When Ca2Cu2Ga (Immm) (r2SCAN structure, axes a < b < c) is calculated with HSE06 + Boltzmann transport with a constant mean free path (remark: the same calculation in r2SCAN missed its lab check; the mean Hall coefficient's sign depends on the scattering that is assumed; so anisotropic that a polycrystal's value can lie far from the mean), the ordinary weak-field Hall coefficient at 295 K (negative if electron-like) (field along a) is -5.88 ×10⁻¹⁰ m³/C, the ordinary weak-field Hall coefficient at 295 K (negative if electron-like) (field along b) is 1.93 ×10⁻¹⁰ m³/C, the ordinary weak-field Hall coefficient at 295 K (negative if electron-like) (field along c) is 2.93 ×10⁻¹⁰ m³/C and the ordinary weak-field Hall coefficient at 295 K (negative if electron-like) (averaged over directions) is -0.341 ×10⁻¹⁰ m³/C.

When the extrinsic SF on (0001) in Zn (P63/mmc) is calculated with PBEsol on r²SCAN geometries (remark: not checked against measurements), the fault energy is 184 mJ/m².

When an O atom (of a hydroxyl; neighbours Ga at 1.91 Å (which has 4 O), Zn at 2.06 Å (3 O), Zn at 2.46 Å (5 O); H at 0.983 Å; 0.98 Å from the defect) at interstitial H (charge -1; as a hydroxyl; nearest metals Ga at 2.4 Å, Zn at 2.5 Å, Zn at 2.6 Å, Ga at 2.8 Å and Ga at 3.0 Å) in amorphous multicomponent oxide with In, Ga and Zn cations in a mole ratio of 1:1:4 is calculated with r²SCAN (remark: not checked against measurements; a learned potential made the glass; it may ionize in a larger cell; metals trap two of the electrons, and in HSE06 such forms are almost never as stable as charge +1; without the cell's charged background, about 0.2 eV higher per unit of positive charge; with the core hole its sign may differ), the initial-state O 1s binding-energy shift (relative to its element's mean in the defect-free film) is 0.60 eV and the initial-state O 1s binding-energy shift (relative to the same atom without the defect) is 0.00 eV.

We ran G0W0 from r²SCAN + r²SCAN relaxation energies on the arsenic interstitial in MgAl2O4 spinel (remark: a lower state may be missing; the host's gap may be too narrow; not converged with the cell's size; not checked against measurements) and found that its transition level above valence band (0/-1) is 5.93 eV.

When SiH3(NMe2) adsorbed on bare rutile SnO2(110) (molecularly adsorbed at 0.78 per nm²) is calculated with r²SCAN+rVV10 (remark: at best metastable, as a reacted form is lower in r2SCAN+rVV10), the deformation energy of the surface is 0.78 eV, the deformation energy of the adsorbate is 2.06 eV, the interaction energy of the deformed adsorbate and surface is -4.80 eV and the nonlocal dispersion term of the adsorption energy is -0.53 eV.

When the gas-phase dissociative ionization e⁻ + TaClBr4 → TaClBr3⁺ + Br + 2 e⁻ is calculated with PBE0-D3(BJ)//ωB97X-D3(BJ) (remark: not checked against measurements), the thermochemical threshold energy at 0 K is 9.84 eV.

We ran PBEsol with a finer k-mesh on r²SCAN+rVV10 geometries on a shorted capacitor of wurtzite AlN (0001) between Pt(111) electrodes (8 cation planes thick, fcc Pt strained to fit the film, abrupt single-domain model) (remark: the same calculation in HSE06 missed its lab check; an electrode reconstructed) and found that its electron barrier (interface that the polarization points away from) is 2.98 eV, its electron barrier (interface that the polarization points toward) is 2.97 eV, its hole barrier (interface that the polarization points away from) is 1.24 eV and its hole barrier (interface that the polarization points toward) is 1.24 eV.

We ran B2GP-PLYP-D3(BJ)//ωB97X-D3(BJ) on the gas-phase dissociative electron attachment e⁻ + SnMe3(NC4H8) → SnMe3⁻ + NC4H8 (ligand: pyrrolidino) (remark: not checked against measurements) and found that its thermochemical threshold energy at 0 K is 1.19 eV.

When the band of the Si-O stretch of OH bonded to Si (mixed with the bend of OH bonded to Si; motion of the slab's own bonds; the lower in wavenumber of 2 such; 7 modes per cell) on α-cristobalite SiO2(101) surface with 4.9 single silanol groups per nm² (cell area 1.6 nm²) is calculated with r²SCAN+rVV10 (remark: such values missed their lab check in r2SCAN+rVV10), the harmonic wavenumber (intensity-weighted mean) is 889 cm-1 and the harmonic wavenumber with D in place of H is 905 cm-1.

We ran optB88-vdW//r²SCAN+rVV10 on the reaction Ru(EtCp)2 → C14H17Ru* + H* (by C-H scission, on the surface's metal atoms; Ru(EtCp)2 = bis(ethylcyclopentadienyl)ruthenium) at a full inhibitor layer of N,N-dimethylaniline (bound by PhNMe2 → C8H10N* + ½ H2; 2.2 per nm²) on TiN (100), bare (1.78 nm² supercell) (remark: not checked against measurements; a higher saddle may lie on the way; its electronic state is in doubt) and found that its activation barrier (from the adsorbed state) is 3.24 eV.

We ran scalar-relativistic LDA on the K–V pair (neutral atoms, isolated) (most stable electronic state found within the spin-unrestricted approach) (remark: unlike r2SCAN's) and found that its net number of unpaired spins (0.7 Å apart) is 2, its net number of unpaired spins (2 Å apart) is 4 and its net number of unpaired spins (2.2 Å apart) is 4.

When an O atom (neighbours Ga at 1.87 Å (which has 4 O), Ga at 1.90 Å (4 O), Ga at 1.92 Å (4 O); 2.81 Å from the defect) at an O vacancy (charge 0; the missing O was bonded to 3 Ga; nearest metals Ga at 1.5 Å, Ga at 1.6 Å, Ga at 2.2 Å, Ga at 3.4 Å and Ga at 3.5 Å) in a-Ga2O3 is calculated with r²SCAN with half a core hole (remark: such values missed their lab check; a learned potential made the glass), the shift of the onset of the O K-edge absorption (relative to the same atom without the defect) is 0.05 eV and the shift of the centroid of the O K-edge absorption (relative to the same atom without the defect) is -0.11 eV.

We ran transition-state theory on HSE06-D3(BJ)//r²SCAN+rVV10 on the reaction [C6H5N]H* + Mo(NMe2)4 → [C6H5N]Mo(NMe2)3* + HNMe2 (Mo(NMe2)4 = tetrakis(dimethylamido)molybdenum) at a full inhibitor layer of aniline (bound by aniline + OH* → C6H6N* + H2O; 4.5 per nm²), less one molecule per cell, on a-Al2O3 slab with 7.2 surface OH per nm² (1.11 nm² periodic slab, gas held at 10 Pa) (remark: not checked against measurements; an unconfirmed saddle; its electronic state is in doubt; one patch of a glass that a learned potential made; the separated products may be too high; the slab has a lower form; with estimated vibrations) and found that its log10 of the net rate per site in s⁻¹, ignoring competing reactions (150 °C) is -27.9, its log10 of the net rate per site in s⁻¹, ignoring competing reactions (250 °C) is -23.6 and its log10 of the net rate per site in s⁻¹, ignoring competing reactions (350 °C) is -20.7.

We ran r²SCAN on a hydrogen–zirconium defect pair (H_i–Zr_Al) in wurtzite AlN (P63mc) (lowest formation energy configuration for each q) (remark: not checked against measurements) and found that its relaxation volume (charge 0) is 11.6 Å³, its slope of the formation energy with tensile biaxial strain in the (001) plane (charge 0) is -244 meV/%, its slope of the formation energy with tensile strain under uniaxial stress along [100] (charge 0, minimum over orientations) is -100 meV/% and its slope of the formation energy with tensile strain under uniaxial stress along [100] (charge 0, maximum over orientations) is -60 meV/%.

We ran HSE06 + Boltzmann transport with a constant relaxation time on BaPt2Cd4 intermetallic (P42/mnm) (r²SCAN geometry) (remark: the same calculation in r2SCAN missed its lab check on Hall coefficients for a constant mean free path) and found that its ordinary weak-field Hall coefficient at 295 K (negative if electron-like) (field along a) is 1.67 ×10⁻¹⁰ m³/C, its ordinary weak-field Hall coefficient at 295 K (negative if electron-like) (field along c) is 4.04 ×10⁻¹⁰ m³/C and its ordinary weak-field Hall coefficient at 295 K (negative if electron-like) (averaged over directions) is 2.46 ×10⁻¹⁰ m³/C.

We ran r²SCAN with half a core hole on an O atom (of a hydroxyl; neighbours Ga at 1.93 Å (which has 4 O), Ga at 2.05 Å (5 O), In at 2.57 Å (5 O); H at 0.982 Å; 0.98 Å from the defect) at interstitial H (charge +1; as a hydroxyl; nearest metals Ga at 2.3 Å, Ga at 2.5 Å, In at 3.2 Å, Ga at 3.4 Å and In at 3.5 Å) in InGaZnO4 (amorphous, quench rate = 270 K/ps) (broadening = 1 eV, energy calibrated to expt. ZnO peak) (remark: not checked against measurements; a learned potential made the glass; includes a lasting rearrangement of the glass) and found that its peak cross-section of the O K-edge absorption (the only peak) is 2.02 Mb.